rev-vdW-DF2 gives the step in which adsorbed NH3 and adsorbed I react to give adsorbed NH2 and adsorbed HI on N/Ti-terminated TiN(100) (remark: this method missed its lab check; a lower minimum lies just before the saddle) an activation barrier with respect to the separately adsorbed reactants of 2.01 eV.
transition-state theory on r²SCAN+rVV10 predicts that the etch step (*O)2TiF2 + HCl(g) → (*O)TiClF2 + *OH (HCl breaking the Ti-O back bond; once the site has reacted with 1 HF; Ti in place of the reacting Si atom; the site also has a dative bond to *OH) on low-cristobalite SiO2(101) carrying 4.9 single silanol (≡Si–OH) sites per nm² (supercell cross-section 1.63 nm²) (remark: this method missed its lab check on barriers) has a log10 reaction rate (s⁻¹ per free site, from gas, 1 Torr, 25 °C) of -2.1, a log10 reaction rate (s⁻¹ per free site, from gas, 1 Torr, 250 °C) of -0.2, a log10 reaction rate (s⁻¹ per free site, from gas, 1 Torr, 600 °C) of 0.8, a log10 of the rate constant in s⁻¹ for reaction from the adsorbed state at 25 °C of 2.8, a log10 of the rate constant in s⁻¹ for reaction from the adsorbed state at 250 °C of 6.7 and a log10 of the rate constant in s⁻¹ for reaction from the adsorbed state at 600 °C of 8.7.
DFT (PBEsol) gives an isolated Mo adatom on Cu(100) whose top layer contains Mg at a fraction of 1/4 (remark: not checked against measurements; the adatom is metastable, as it's lower once it enters or rearranges the surface; the added element's arrangement is assumed) a hopping diffusion barrier E_hop along the lowest-barrier direction of 0.679 eV and an Ea for exchange with a surface atom of 0.701 eV.
HSE06 ΔSCF on r²SCAN+rVV10 geometries predicts that a Si atom (in C3H9Si; bonded to 3 C, and to O of the surface) of reacted SiMe3(NHSiMe3) (split into C3H9Si (on O) and C3H10NSi (on Hf)) on pristine monoclinic HfO2(-111) (surface concentration Γ = 0.76 nm⁻²) (remark: its lab check passed, but had no case like this; other products may be lower) has a Si 2p3/2 core-electron binding energy (CEBE) from the adsorbate-free substrate's vacuum level on a scale anchored to one measured line of 106.19 eV.
HSE06 + Boltzmann transport with a constant mean free path predicts that ScAlGe in Cmcm (r2SCAN structure, axes a < c < b) (remark: the same calculation in r2SCAN missed its lab check; a component's sign depends on the scattering that is assumed) has a low-field Hall coefficient R0 for H ∥ a at T = 295 K of 2.43 ×10⁻¹⁰ m³/C, an ordinary Hall coefficient for B ∥ b and ωcτ ≪ 1 at 295 K (RH < 0 for electrons) of -0.321 ×10⁻¹⁰ m³/C, a low-field ordinary Hall coeff. (295 K, B ∥ c, n-type negative) of 8.52 ×10⁻¹⁰ m³/C and a directional mean of the ordinary Hall coefficient for ωcτ ≪ 1 at 295 K (RH < 0 for electrons) of 3.55 ×10⁻¹⁰ m³/C.
ωB97X-D3(BJ) predicts that gaseous [(CuI)2]⁺ (doublet, cation of: copper monoiodide dimer) has a Hirshfeld charge on each Cu atom of 0.47 e, a Hirshfeld charge on each I atom of 0.04 e, a per-atom Cu Hirshfeld spin population of 0.21 and a per-atom I Hirshfeld spin population of 0.29.
PBEsol ΔSCF on r²SCAN geometries predicts that interstitial H in Si2N2O in Cmc21 (charge +1, atom: Si with 1 O at 1.61 Å and 3 N at 1.70 to 1.83 Å, 2.2 Å from the defect) (remark: such values missed their lab check; the frozen core may make Si's shifts 10 to 20% too large) has a Si 2p core-level shift relative to the perfect crystal of 1.18 eV.
HSE06 on r²SCAN geometries predicts that an In atom (bonded to 5 O; 3.32 Å from the defect) at an O vacancy (charge +2; the missing O was bonded to 1 In and 2 Ga; nearest metals In at 2.1 Å, Ga at 2.6 Å, Ga at 2.7 Å, Zn at 3.2 Å and In at 3.3 Å) in amorphous In-Ga-Zn oxide (In:Ga:Zn = 2:1:1) (remark: such values missed their lab check, which had only other elements; a learned potential made the glass) has a quadrupole coupling constant C_Q of ¹¹⁵In of 218 MHz.
RPBE//rev-vdW-DF2 gives the conversion of adsorbed CH2CHCCH2 and adsorbed oxygen into adsorbed CH2CCHCH and adsorbed OH on Ir(111) an activation barrier with respect to the separately adsorbed reactants of 1.48 eV.
r2SCAN meta-GGA gives Ru at the Mo(110)/TiN(001) coincidence interface (solute on an Mo site, 3.2 Å from the interface, 0.84 nm²/solute, 12:10 matched surface cells, rotated 26.2°, TiN strained by -1.9%/-4.1%) (remark: not checked against measurements; an idealized interface, with no sites tried inside the TiN) a dopant or impurity segregation energy, bulk Mo substitutional site as zero (negative if trapped) of -0.61 eV.
r2SCAN meta-GGA predicts that an O vacancy near the interface of amorphous Al2O3 on amorphous In3GaZn2O8 (1.3 Å into the amorphous Al2O3 from interface 1, total charge +2, reaction: H in the O vacancy + H on a nearby anion → the vacancy + H2) (remark: one path at one site in one model; an end point may not be fully relaxed; may include a change elsewhere in the stack; not checked against measurements) has a back-reaction barrier, Eb,rev of 0.39 eV.
rev-vdW-DF2 predicts that the reaction Ru(acac)2(CO)2* → Ru(CH3C(O)CC(CH3)O)(acac)(CO)2* + H* on Al-terminated RuAl(100) precovered with 1.9 acac per nm² (1.61 nm² cell, acac: acetylacetonate) (remark: this method missed its lab check on clean surfaces' barriers; the barrier may be too high, as the path starts above the reactants' lowest state; the clean surface was searched harder than the layer) has a ΔΔE_TS (covered − clean, each vs. gas phase) of 0.88 eV.